Calculated properties

When a Zn atom (bonded to 4 O; 3.63 Å from the defect) at an O vacancy (charge 0; the missing O was bonded to 3 In and 1 Ga; nearest metals In at 2.2 Å, Ga at 2.2 Å, In at 2.4 Å, In at 2.8 Å and In at 3.0 Å) in reduced-density amorphous InGaZnO₄ (ρ = 5.53 g cm⁻³) is calculated with DFT-r2SCAN (remark: not checked against measurements; a learned potential made the glass; with the core hole its sign may differ), the initial-state Zn 1s binding-energy shift (relative to its element's mean in the defect-free film) is 0.27 eV and the initial-state Zn 1s binding-energy shift (relative to the same atom without the defect) is 0.34 eV.
We ran DFT-r2SCAN on a Zn atom (bonded to 4 O; 2.97 Å from the defect) at interstitial H (charge +1; as a hydroxyl; nearest metals Zn at 2.4 Å, Zn at 2.6 Å, In at 2.7 Å, In at 2.9 Å and Zn at 3.0 Å) in amorphous In-Ga-Zn oxide (In:Ga:Zn = 5:1:6) (remark: not checked against measurements; a learned potential made the glass; without the cell's charged background, about 0.2 eV higher per unit of positive charge; with the core hole its sign may differ) and found that its initial-state Zn 1s binding-energy shift (relative to its element's mean in the defect-free film) is 0.09 eV and its initial-state Zn 1s binding-energy shift (relative to the same atom without the defect) is 0.01 eV.
When a Zn atom (bonded to 4 O; to 5 O without the defect; 2.74 Å from the defect) at an O vacancy holding one H (charge -1; as H on metal; the missing O was bonded to 2 In, 1 Ga and 1 Zn; nearest metals In at 1.8 Å, In at 1.9 Å, In at 2.7 Å, In at 3.3 Å and Ga at 3.6 Å) in amorphous InGaZnO_x (In/Ga/Zn molar ratio 5/1/3) is calculated with DFT-r2SCAN (remark: not checked against measurements; a learned potential made the glass; it may ionize in a larger cell; metals trap two of the electrons, and in HSE06 such forms are almost never as stable as charge +1; without the cell's charged background, about 0.2 eV higher per unit of positive charge; with the core hole its sign may differ), the initial-state Zn 1s binding-energy shift (relative to its element's mean in the defect-free film) is -0.01 eV and the initial-state Zn 1s binding-energy shift (relative to the same atom without the defect) is 0.26 eV.
We ran DFT-r2SCAN on a Zn atom (bonded to 4 O; 3.06 Å from the defect) at an O vacancy holding two H (charge +2; as one H on metal and a hydroxyl; the missing O was bonded to 4 In; nearest metals In at 1.9 Å, In at 2.2 Å, In at 2.3 Å, In at 2.3 Å and Zn at 3.5 Å) in a-InZnO (In:Zn = 1:1) (remark: not checked against measurements; a learned potential made the glass; without the cell's charged background, about 0.2 eV higher per unit of positive charge; with the core hole its sign may differ) and found that its initial-state Zn 1s binding-energy shift (relative to its element's mean in the defect-free film) is 0.27 eV and its initial-state Zn 1s binding-energy shift (relative to the same atom without the defect) is 0.00 eV.
We ran DFT-r2SCAN on a Zn atom (bonded to 5 O; 3.77 Å from the defect) at interstitial H (charge -1; as a hydroxyl; nearest metals Zn at 2.5 Å, Zn at 2.5 Å, Zn at 2.5 Å, Zn at 2.6 Å and Zn at 3.1 Å) in amorphous InGaZnO_x (In/Ga/Zn molar ratio 1/1/4) (remark: not checked against measurements; a learned potential made the glass; metals trap two of the electrons, and in HSE06 such forms are almost never as stable as charge +1; without the cell's charged background, about 0.2 eV higher per unit of positive charge; with the core hole its sign may differ) and found that its initial-state Zn 1s binding-energy shift (relative to its element's mean in the defect-free film) is -0.29 eV and its initial-state Zn 1s binding-energy shift (relative to the same atom without the defect) is -0.01 eV.
We ran DFT-r2SCAN on a Zn atom (neighbours O at 1.98, 1.99 and 2.13 Å; H at 1.63 Å; nearest metal Ga at 2.97 Å; 1.63 Å from the defect) at interstitial H (charge -1; as H on metal; nearest metals Zn at 1.6 Å, Ga at 1.8 Å, Zn at 2.8 Å, Zn at 2.9 Å and Ga at 2.9 Å) in amorphous InGaZnO_x (In/Ga/Zn molar ratio 1/3/2) (remark: not checked against measurements; a learned potential made the glass; usually not the lowest form at this charge; without the cell's charged background, about 0.2 eV higher per unit of positive charge; with the core hole its sign may differ) and found that its initial-state Zn 1s binding-energy shift (relative to its element's mean in the defect-free film) is 0.43 eV and its initial-state Zn 1s binding-energy shift (relative to the same atom without the defect) is -0.11 eV.